Computed values

Within PBE+D3(BJ), Fe substituting for Nb in WNbS3Te (P3m1) (1 in 4) (remark: doubtful) is found to have a lattice constant a of 3.252 Å, a lattice constant c of 12.51 Å, a mean distance from the doped site to its 3 nearest neighbours of 2.312 Å and a change in volume per atom of -0.494 %.

Li4Al3GaC4 (P-43m, #215) was studied in PET-OMAD-S (machine-learned potential), where its shear modulus (Hill average) equals 124.4 GPa, its Young's modulus (Hill average) equals 283.9 GPa, its highest zone-centre vibration of the computed cell equals 652.5 cm⁻¹, its energy of mixing from LiGaC and LiAlC in the F-43m structure equals 0.253 meV/atom, its Poisson's ratio (Hill average) equals 0.141 and its longitudinal speed of sound in a polycrystal equals 9.674 km/s.

MgCdSn2O6 (R3, #146) was studied in r2SCAN+rVV10 (remark: doubtful: it includes the strain energy of another functional's geometry), where its energy of mixing from CdSnO3 and MgSnO3 in the R-3 structure equals 7.654 meV/atom.

ordered Ta0.75Nb0.25W (Pmmm, #47) was studied in r²SCAN, where its mean distance from Nb to its 8 nearest neighbours equals 2.820 Å.

Within GGA-PBE, RhRu2 (P-3m1) is found to have a density of states within about 0.2 eV of the Fermi level of 1.061 states/eV per atom and a mean Fermi velocity of 5.181 10⁵ m/s.

A neutral P vacancy (site 4 of 5) in Ga4Al2P5Sb (P1) (24-atom cell, from the pure elements) was studied in GGA-PBE (remark: doubtful: it includes the strain energy of another functional's geometry), where its formation energy equals 2.65 eV.

Within GGA-PBEsol, the (110) surface of zinc-blende SiGe (F-43m) (21.8 Å film, hydrogen-capped) is found to have an ionization potential of 4.33 eV.

A sheet of Ga4Te2SeS was studied in rSCAN (remark: doubtful), where its electron affinity equals 3.97 eV.

Within WC, a (111) film of Zr (about 10 Å thick) is found to have a density of states within about 0.2 eV of the Fermi level of 1.572 states/eV per atom.

A Bi atom occupying a Sn lattice site (Bi_Sn) in SnPtS4 (P-3m1, #164) (doped at 1 in 4, biaxially strained by +2% in the (0001) plane) was studied in rev-vdW-DF2 (remark: doubtful: it includes the strain energy of another functional's geometry), where its substitution energy equals 1.24 eV.

Within PET-OMat-S+D3(BJ) (machine-learned potential), a sheet of CdCl2 (R-3m) (3 layers) is found to have a cleavage energy of 0.20 J/m².

The (100) surface of Pb3Si2C (I-4m2) (6.2 Å film) was studied in RPBE, where its density of states within about 0.2 eV of the Fermi level equals 0.372 states/eV per atom.